## cubic ScAl3 (Pm-3m), L12 phase, under P = −2 GPa, tensile loading along [100], remaining stress components relaxed, stress and strain referred to the hydrostatic state
RPBE results
remark: past the first instability in r2SCAN
σ_true at 27.5% tensile strain: 14.3 GPa
σ_true at 30% tensile strain: 14.3 GPa
σ_true at 32.5% tensile strain: 14.1 GPa
σ_true at 35% tensile strain: 13.8 GPa